Computed values

1. InAlN₂ (P2₁/m): r2SCAN+D3(BJ) In-site bond length averaged over the 2 nearest neighbours 2.347 Å